Computed values

the reaction NH3* + O* → NH2* + OH* on Cu(111) | harmonic transition-state theory on rev-vdW-DF2 (remark: this method missed its lab check on barriers) | log10 k$_b$ (s⁻¹ per site, unit coverages) at 300 °C: 9.4
amorphous In-Ga-Zn-O (In:Ga:Zn = 2:2:1), O atom (bonded to 2 In and 1 Zn at 1.93 to 2.06 Å), defect-free, quenched sample 6 | LAK on r²SCAN geometries (remark: such values missed their lab check; a learned potential made the glass; the sign means little, as η is near 1) | ¹⁷O quadrupolar coupling constant C_Q: -4.00 MHz
amorphous In-Ga-Zn-O (In:Ga:Zn = 4:1:1), O atom (bonded to 1 In, 1 Ga and 1 Zn; 3.08 Å from the defect) at an O vacancy (charge 0; the missing O was bonded to 1 In, 1 Ga and 2 Zn; nearest metals Ga at 1.6 Å, In at 1.7 Å, Zn at 2.4 Å, Zn at 2.5 Å and Zn at 3.5 Å) | r²SCAN (remark: not checked against measurements; a learned potential made the glass; with the core hole its sign may differ) | O 1s BE shift (initial state only) vs. mean O BE of the defect-free film: -0.04 eV | initial-state O 1s core-level binding energy shift relative to the same atom in the defect-free structure: -0.18 eV
Si (Fd-3m), interstitial F at the Lomer edge dislocation, Burgers vector 1/2⟨110⟩, line along ⟨110⟩, glide plane (001), core structure: 5/7 ring, one defect per 15.4 Å of line | HSE06 on r²SCAN geometries (remark: not checked against measurements; the crystal between the cell's cores is strongly sheared) | lowest-formation-energy charge state in the dislocation core, E$_F$ at midgap: 1 e | stable q (bulk site, E$_F$ − E$_V$ = E$_g$/2): 1 e | core-site defect level (+1/-1) above bulk E$_v$: 0.72 eV | bulk defect level (+1/-1) above E$_v$: 0.83 eV